Computed values

[r2SCAN+rVV10] Ti6PtGe2 [P-62m], neutral Ti-on-Ge antisite, 27-atom cell: mean density of states in a window of roughly ±0.4 eV centred on EF = 0.957 states/eV per atom